{"compound": "WS2", "system": "sheet, +3% biaxial strain in its plane", "method": "GFN1-xTB (tight binding)", "remark": "without LO-TO splitting", "highest phonon wavenumber at q = 0 (without LO–TO splitting) [cm^-1]": 429}
{"compound": "rhombohedral Co₃PdSi₄", "space_group": "R3", "method": "SevenNet-l3i5 (machine-learned potential)", "remark": "without LO-TO splitting", "highest phonon wavenumber at q = 0 (without LO–TO splitting) [cm^-1]": 383}